Computed values

Crystal & Symmetry & System & experimental value & Theory & Result \\
\hline
Li$_2$ThBi$_2$ intermetallic & P$\bar{3}$m1, No. 164 & - & - & HSE06 & theoretical direct gap E$_g$,dir 1.313 eV; Hill-averaged shear modulus G$_H$ 24.67 GPa; VRH-averaged elastic modulus E 61.36 GPa; C$_{11}$ 80.76 GPa; C$_{12}$ 20.56 GPa; C$_{13}$ 22.91 GPa \\
TaNb$_5$As$_6$ (tantalum niobium arsenide) & Amm2, No. 38 & - & - & PBEsol & E$_f$ -0.7 eV atom⁻¹ \\
SnO (tin oxide) & Pmn2$_1$, No. 31 & -1% biaxial strain in the (100) plane & unstrained SnO (P4/nmm): band gap 0.7 eV & HSE06+D3(BJ) & theoretical E$_{gap}$ 1.8 eV \\
zinc-blende InSb & F-43m & - & formation enthalpy -7.44 kcal/mol (298 K) & PET-MAD-S 1.6 (machine-learned potential) & E$_f$ -0.2 eV atom⁻¹ \\
LiMgSc$_8$Ag$_2$Zn$_4$ & P2/m, No. 10 & - & - & r2SCAN & E$_f$ -0.3 eV atom⁻¹ \\
MgCdZn$_4$Se$_6$ (magnesium cadmium zinc selenide) & P3m1, No. 156 & -2.25% uniaxial strain along [1-100] & - & HSE06 & average electron effective mass 0.14 mₑ \\
Mg$_3$Co$_4$Ga intermetallic & P4/mmm, No. 123 & on the lattice of Mg3Rh4Ga & - & optB88-vdW+SOC & theoretical E$_{gap}$ 0.0 eV \\
MoPO₅ & C2/c & - & - & PBEsol & lowest zone-centre optic mode frequency (negative when imaginary) 68.06 1/cm \\
LaLu$_2$Co$_2$B$_2$O$_3$ & I4/mmm, No. 139 & - & - & PBEsol & E$_f$ -1.8 eV atom⁻¹ \\
TaRhCoCu intermetallic & F$\bar{4}$3m, No. 216 & - & - & LDA & E$_f$ -0.3 eV atom⁻¹ \\
Cu$_2$Ge$_3$ (copper germanide) & P6$_3$/mmc, No. 194 & - & - & HSEsol & average volume per atom 16 Å^3/atom \\
ordered BeSiP$_{1.5}$As$_{0.5}$ & Pm, No. 6 & P1 order with 50% unlike pairs & - & MGGAC & theoretical E$_{gap}$ 0.7 eV \\
Ti$_4$GaSn intermetallic & P$\bar{6}$m2, No. 187 & +0.5% biaxial strain in the (0001) plane & - & PET-MAD-S 1.6 (machine-learned potential) & strain energy E$_s$ 0.778 meV per atom; half-trace of the in-plane stress tensor (compression negative) 1.427 GPa \\
RbK2Cu3Bi2 & R-3m & - & - & PBEsol & E$_f$ -0.1 eV atom⁻¹ \\
ordered Si$_{0.5}$Ge$_{0.5}$O$_2$ & Cmmm, No. 65 & - & - & PBEsol & lowest zone-centre optic mode frequency (negative when imaginary) 181.5 1/cm; mean electronic dielectric constant ε$_∞$ 3.886; n$_∞$ (orientational average) 1.971 \\
double perovskite MgLa$_2$GeO$_6$ & - & - & - & vdW-DF-cx & average electron effective mass 2.21 mₑ \\